{"compound": "Co3PdNi4", "space_group": "C2/m", "system": "at 10 GPa", "method": "BEEF-vdW", "calculated electronic band gap [eV]": 0.00}
{"compound": "Ag1 O2 Sc1", "space_group": "P63/mmc, no. 194", "method": "PET-MAD-S 1.6 (machine-learned potential)", "bulk elastic modulus [GPa]": 130}
{"compound": "TiVCu", "space_group": "Cmmm", "method": "DFT (PBEsol)", "average DOS within approximately ±0.2 eV of the Fermi level [states/eV per atom]": 1.015, "polycrystalline shear modulus in the Voigt-Reuss-Hill approximation [GPa]": 32.10, "E_Hill [GPa]": 89.96, "Poisson's ratio (Voigt–Reuss–Hill average)": 0.401, "polycrystalline longitudinal sound velocity [km s⁻¹]": 5.404, "polycrystalline shear wave velocity [km s⁻¹]": 2.196}
{"compound": "CoPtNi3Al3", "space_group": "Amm2", "method": "DFT (r2SCAN)", "average DOS within approximately ±0.2 eV of the Fermi level [states/eV per atom]": 0.587}